Relaxed structures from a DFT study of a vacancy of Al next to interstitial H in Al2O3 (C2/m)

They can include metastable forms, forms that only their symmetry keeps from distorting, and reference structures, such as a clean host or a free molecule. Many lattices were held, and may come from another functional. Learned potentials proposed many of the starting structures, and made any amorphous part.

A supercell with the defect (39 Al, 1 H and 60 O atoms, charge -2), relaxed in r2SCAN:
100
Lattice="4.5511 -7.275 5.4425 -4.5511 -7.275 -5.4425 2.7066 0 -10.9108" pbc="T T T"
Al -1.231 -7.277 -14.748
O -0.839 -7.248 -13.049
Al -1.033 -8.727 -11.918
Al -1.124 -5.802 -11.889
O 0.733 -11.625 -11.289
O 0.733 -5.828 -11.288
O 0.765 -2.921 -11.287
O 0.615 -8.726 -11.161
O -1.306 -7.198 -10.55
Al 0.575 -10.144 -9.98
Al 0.575 -7.309 -9.979
Al 0.58 -4.391 -9.907
O 2.421 -13.079 -9.606
O 2.427 -10.191 -9.619
O 2.427 -7.262 -9.619
O 2.421 -4.375 -9.605
O 2.383 -1.452 -9.6
Al 3.342 -8.727 -9.364
Al 3.367 -11.633 -9.314
Al -2.55 -7.218 -9.288
Al 3.367 -5.82 -9.315
Al 3.32 -2.901 -9.306
O 0.305 -11.586 -8.778
O 0.197 -8.727 -8.795
O 0.305 -5.867 -8.778
O 0.283 -2.92 -8.779
H 0.492 -8.727 -7.878
O 3.847 -8.726 -7.688
O 3.766 -11.634 -7.61
O -2.154 -7.25 -7.577
O 3.766 -5.818 -7.61
O 3.712 -2.93 -7.607
Al 0.683 -11.513 -7.062
Al 0.683 -5.941 -7.062
Al 0.703 -2.932 -7.072
O 1.586 -13.025 -6.793
O 1.586 -4.429 -6.793
O 1.619 -1.452 -6.786
O 1.664 -10.12 -6.655
O 1.664 -7.333 -6.655
Al 3.519 -10.159 -6.518
Al -2.378 -8.727 -6.468
Al 3.519 -7.293 -6.518
Al -2.442 -5.786 -6.464
Al 3.427 -4.375 -6.447
O -0.621 -11.603 -5.808
O 5.317 -7.256 -5.844
O -0.621 -5.85 -5.808
O -0.555 -2.924 -5.782
O -0.579 -8.727 -5.739
Al 1.366 -8.727 -5.466
O 3.29 -8.726 -5.248
O 3.324 -11.618 -5.085
O -2.644 -7.273 -5.086
O 3.324 -5.836 -5.085
O 3.245 -2.981 -5.107
Al 5.045 -8.727 -4.465
Al 5.131 -5.788 -4.464
Al -0.869 -10.164 -4.449
Al -0.869 -7.289 -4.449
Al -0.726 -4.401 -4.431
O 1.103 -12.986 -4.104
O 1.018 -10.035 -4.105
O 1.018 -7.418 -4.105
O 1.104 -4.466 -4.104
O 1.11 -1.451 -4.111
Al 2.038 -11.484 -3.833
Al 2.038 -5.97 -3.833
Al 2.001 -2.959 -3.846
O -1.102 -11.611 -3.309
O -1.048 -8.727 -3.307
O 4.835 -7.258 -3.336
O -1.101 -5.843 -3.309
O -0.996 -2.937 -3.298
Al 0.591 -8.727 -2.546
O 2.501 -11.622 -2.14
O 2.501 -5.831 -2.14
O 2.397 -2.928 -2.135
O 2.367 -8.727 -2.045
Al -0.668 -11.51 -1.605
Al 5.255 -7.247 -1.629
Al -0.668 -5.944 -1.604
Al -0.62 -2.938 -1.586
O 0.402 -10.161 -1.408
O 0.402 -7.293 -1.408
O 0.268 -13.016 -1.322
O 0.268 -4.438 -1.322
O 0.293 -1.452 -1.319
Al 2.184 -10.185 -0.955
Al 2.184 -7.268 -0.955
Al 2.109 -4.392 -1.022
O 3.996 -7.255 -0.34
O 1.985 -11.636 0.378
O 2.024 -8.727 0.441
O 1.984 -5.817 0.378
O 1.907 -2.906 0.357
Al 3.823 -8.727 1.034
Al 3.825 -5.777 1.011
O 3.555 -7.242 2.145
Al 3.931 -7.241 3.857

A supercell with the defect (39 Al, 1 H and 60 O atoms, charge -2), relaxed in HSE06:
100
Lattice="4.5511 -7.275 5.4425 -4.5511 -7.275 -5.4425 2.7066 0 -10.9108" pbc="T T T"
Al -1.234 -7.276 -14.747
O -0.846 -7.248 -13.048
Al -1.038 -8.726 -11.918
Al -1.127 -5.802 -11.888
O 0.733 -11.624 -11.292
O 0.733 -5.829 -11.292
O 0.766 -2.922 -11.29
O 0.608 -8.726 -11.161
O -1.309 -7.195 -10.547
Al 0.574 -10.144 -9.981
Al 0.574 -7.309 -9.98
Al 0.58 -4.392 -9.906
O 2.422 -13.078 -9.607
O 2.427 -10.19 -9.621
O 2.427 -7.263 -9.621
O 2.422 -4.375 -9.606
O 2.385 -1.452 -9.601
Al 3.341 -8.726 -9.364
Al 3.364 -11.632 -9.314
Al -2.554 -7.218 -9.287
Al 3.364 -5.821 -9.314
Al 3.317 -2.902 -9.305
O 0.311 -11.585 -8.778
O 0.201 -8.726 -8.797
O 0.311 -5.868 -8.778
O 0.289 -2.92 -8.781
H 0.504 -8.726 -7.886
O 3.845 -8.726 -7.689
O 3.76 -11.634 -7.609
O -2.16 -7.251 -7.575
O 3.76 -5.819 -7.609
O 3.705 -2.93 -7.605
Al 0.686 -11.511 -7.062
Al 0.685 -5.942 -7.061
Al 0.704 -2.933 -7.073
O 1.584 -13.024 -6.792
O 1.584 -4.429 -6.792
O 1.616 -1.452 -6.785
O 1.665 -10.12 -6.652
O 1.665 -7.334 -6.652
Al 3.519 -10.158 -6.518
Al -2.381 -8.727 -6.466
Al 3.519 -7.294 -6.518
Al -2.442 -5.786 -6.464
Al 3.424 -4.375 -6.446
O -0.621 -11.603 -5.811
O 5.317 -7.256 -5.847
O -0.622 -5.851 -5.81
O -0.556 -2.925 -5.785
O -0.58 -8.727 -5.738
Al 1.367 -8.727 -5.465
O 3.293 -8.726 -5.25
O 3.325 -11.619 -5.081
O -2.644 -7.273 -5.082
O 3.325 -5.835 -5.082
O 3.243 -2.983 -5.104
Al 5.047 -8.726 -4.466
Al 5.131 -5.786 -4.464
Al -0.867 -10.163 -4.45
Al -0.868 -7.291 -4.449
Al -0.725 -4.403 -4.431
O 1.104 -12.986 -4.104
O 1.02 -10.035 -4.106
O 1.02 -7.418 -4.106
O 1.104 -4.468 -4.104
O 1.11 -1.452 -4.112
Al 2.037 -11.483 -3.832
Al 2.037 -5.97 -3.832
Al 1.997 -2.96 -3.845
O -1.097 -11.61 -3.311
O -1.042 -8.727 -3.308
O 4.84 -7.258 -3.338
O -1.097 -5.844 -3.31
O -0.99 -2.938 -3.299
Al 0.593 -8.727 -2.546
O 2.499 -11.623 -2.14
O 2.499 -5.831 -2.14
O 2.391 -2.928 -2.133
O 2.364 -8.727 -2.041
Al -0.665 -11.511 -1.606
Al 5.256 -7.246 -1.63
Al -0.665 -5.944 -1.606
Al -0.617 -2.939 -1.586
O 0.403 -10.162 -1.409
O 0.403 -7.292 -1.409
O 0.268 -13.016 -1.321
O 0.268 -4.438 -1.321
O 0.291 -1.452 -1.318
Al 2.183 -10.186 -0.955
Al 2.183 -7.268 -0.955
Al 2.109 -4.393 -1.022
O 3.995 -7.254 -0.342
O 1.984 -11.637 0.381
O 2.025 -8.727 0.444
O 1.984 -5.817 0.38
O 1.907 -2.906 0.36
Al 3.824 -8.727 1.035
Al 3.826 -5.776 1.011
O 3.561 -7.241 2.144
Al 3.934 -7.24 3.856

A supercell with the defect (39 Al, 1 H and 60 O atoms, charge -2), relaxed in PBEsol:
100
Lattice="4.5511 -7.275 5.4425 -4.5511 -7.275 -5.4425 2.7066 0 -10.9108" pbc="T T T"
Al -1.232 -7.278 -14.747
O -0.828 -7.246 -13.047
Al -1.031 -8.726 -11.914
Al -1.125 -5.801 -11.891
O 0.731 -11.627 -11.283
O 0.73 -5.826 -11.282
O 0.765 -2.919 -11.278
O 0.628 -8.727 -11.166
O -1.308 -7.203 -10.557
Al 0.573 -10.142 -9.978
Al 0.572 -7.312 -9.977
Al 0.576 -4.391 -9.909
O 2.417 -13.078 -9.606
O 2.423 -10.193 -9.617
O 2.423 -7.26 -9.617
O 2.416 -4.375 -9.606
O 2.374 -1.452 -9.6
Al 3.344 -8.727 -9.364
Al 3.372 -11.634 -9.314
Al -2.548 -7.216 -9.286
Al 3.371 -5.819 -9.314
Al 3.319 -2.9 -9.305
O 0.285 -11.586 -8.784
O 0.19 -8.727 -8.786
O 0.285 -5.867 -8.783
O 0.266 -2.922 -8.781
H 0.53 -8.727 -7.868
O 3.865 -8.726 -7.687
O 3.782 -11.634 -7.608
O -2.14 -7.247 -7.574
O 3.782 -5.818 -7.609
O 3.723 -2.931 -7.605
Al 0.674 -11.509 -7.067
Al 0.673 -5.945 -7.066
Al 0.702 -2.933 -7.074
O 1.587 -13.019 -6.796
O 1.587 -4.434 -6.796
O 1.624 -1.452 -6.789
O 1.66 -10.111 -6.67
O 1.659 -7.342 -6.67
Al 3.518 -10.159 -6.519
Al -2.376 -8.727 -6.469
Al 3.518 -7.293 -6.519
Al -2.442 -5.785 -6.461
Al 3.426 -4.377 -6.449
O -0.62 -11.602 -5.799
O 5.316 -7.258 -5.836
O -0.62 -5.852 -5.798
O -0.549 -2.922 -5.773
O -0.577 -8.727 -5.742
Al 1.361 -8.727 -5.469
O 3.282 -8.726 -5.245
O 3.319 -11.614 -5.096
O -2.649 -7.273 -5.093
O 3.318 -5.839 -5.096
O 3.244 -2.975 -5.115
Al 5.038 -8.726 -4.466
Al 5.128 -5.787 -4.467
Al -0.874 -10.164 -4.448
Al -0.874 -7.29 -4.447
Al -0.725 -4.403 -4.43
O 1.104 -12.98 -4.1
O 1.017 -10.031 -4.1
O 1.016 -7.423 -4.101
O 1.104 -4.473 -4.1
O 1.11 -1.452 -4.107
Al 2.045 -11.477 -3.828
Al 2.044 -5.976 -3.829
Al 2.004 -2.962 -3.844
O -1.119 -11.611 -3.309
O -1.063 -8.727 -3.3
O 4.818 -7.256 -3.339
O -1.119 -5.843 -3.308
O -1.007 -2.938 -3.298
Al 0.596 -8.727 -2.556
O 2.523 -11.621 -2.135
O 2.384 -8.727 -2.057
O 2.522 -5.833 -2.136
O 2.41 -2.932 -2.132
Al -0.672 -11.504 -1.604
Al 5.253 -7.245 -1.631
Al -0.673 -5.951 -1.603
Al -0.621 -2.94 -1.584
O 0.404 -10.156 -1.404
O 0.404 -7.299 -1.405
O 0.269 -13.011 -1.322
O 0.269 -4.444 -1.322
O 0.298 -1.452 -1.32
Al 2.189 -10.183 -0.955
Al 2.189 -7.271 -0.955
Al 2.109 -4.394 -1.02
O 4.002 -7.256 -0.33
O 1.902 -2.906 0.349
O 1.986 -11.636 0.373
O 2.025 -8.727 0.433
O 1.986 -5.818 0.373
Al 3.826 -8.727 1.036
Al 3.827 -5.776 1.012
O 3.545 -7.24 2.144
Al 3.93 -7.239 3.858

A supercell with the defect (39 Al, 1 H and 60 O atoms, charge -2), relaxed in RPBE:
100
Lattice="4.5511 -7.275 5.4425 -4.5511 -7.275 -5.4425 2.7066 0 -10.9108" pbc="T T T"
Al -1.231 -7.278 -14.747
O -0.803 -7.247 -13.054
Al -1.016 -8.727 -11.922
Al -1.118 -5.802 -11.896
O 0.737 -11.627 -11.281
O 0.737 -5.826 -11.28
O 0.769 -2.919 -11.274
O 0.648 -8.726 -11.171
O -1.308 -7.207 -10.561
Al 0.572 -10.142 -9.975
Al 0.572 -7.312 -9.974
Al 0.572 -4.39 -9.903
O 2.414 -13.077 -9.598
O 2.421 -10.192 -9.604
O 2.42 -7.261 -9.604
O 2.414 -4.375 -9.598
O 2.371 -1.452 -9.593
Al 3.345 -8.726 -9.36
Al 3.373 -11.634 -9.312
Al -2.545 -7.217 -9.288
Al 3.373 -5.819 -9.313
Al 3.32 -2.9 -9.305
O 0.269 -11.587 -8.779
O 0.165 -8.727 -8.781
O 0.269 -5.867 -8.778
O 0.248 -2.921 -8.774
H 0.499 -8.727 -7.871
O 3.882 -8.726 -7.688
O 3.801 -11.635 -7.612
O -2.124 -7.247 -7.58
O 3.801 -5.818 -7.613
O 3.748 -2.931 -7.612
Al 0.675 -11.51 -7.067
Al 0.675 -5.944 -7.067
Al 0.705 -2.932 -7.073
O 1.592 -13.02 -6.802
O 1.592 -4.433 -6.803
O 1.632 -1.452 -6.795
O 1.662 -10.111 -6.682
O 1.662 -7.343 -6.682
Al 3.522 -10.159 -6.521
Al -2.372 -8.727 -6.476
Al 3.522 -7.293 -6.521
Al -2.438 -5.785 -6.466
Al 3.433 -4.376 -6.454
O -0.615 -11.604 -5.799
O 5.32 -7.259 -5.832
O -0.615 -5.85 -5.799
O -0.545 -2.921 -5.774
O -0.575 -8.727 -5.748
Al 1.361 -8.727 -5.475
O 3.277 -8.726 -5.236
O 3.314 -11.615 -5.097
O -2.652 -7.273 -5.095
O 3.314 -5.838 -5.097
O 3.244 -2.971 -5.119
Al 5.032 -8.726 -4.457
Al 5.123 -5.788 -4.461
Al -0.877 -10.164 -4.444
Al -0.878 -7.29 -4.443
Al -0.728 -4.402 -4.426
O 1.103 -12.983 -4.098
O 1.016 -10.034 -4.101
O 1.015 -7.419 -4.101
O 1.103 -4.47 -4.098
O 1.109 -1.452 -4.104
Al 2.045 -11.478 -3.829
Al 2.044 -5.975 -3.83
Al 2.007 -2.961 -3.846
O -1.13 -11.612 -3.304
O -1.077 -8.727 -3.29
O 4.801 -7.257 -3.331
O -1.13 -5.842 -3.304
O -1.023 -2.938 -3.294
Al 0.593 -8.727 -2.554
O 2.531 -11.621 -2.14
O 2.394 -8.727 -2.072
O 2.531 -5.833 -2.142
O 2.426 -2.931 -2.138
Al -0.672 -11.504 -1.603
Al 5.256 -7.246 -1.63
Al -0.672 -5.951 -1.603
Al -0.623 -2.94 -1.584
O 0.399 -10.152 -1.396
O 0.399 -7.302 -1.397
O 0.271 -13.012 -1.326
O 0.271 -4.442 -1.326
O 0.299 -1.452 -1.325
Al 2.191 -10.181 -0.96
Al 2.192 -7.273 -0.961
Al 2.113 -4.394 -1.025
O 4.006 -7.258 -0.331
O 1.899 -2.906 0.347
O 1.982 -11.636 0.372
O 2.02 -8.727 0.431
O 1.982 -5.818 0.372
Al 3.821 -8.727 1.04
Al 3.823 -5.777 1.016
O 3.529 -7.241 2.149
Al 3.928 -7.239 3.859
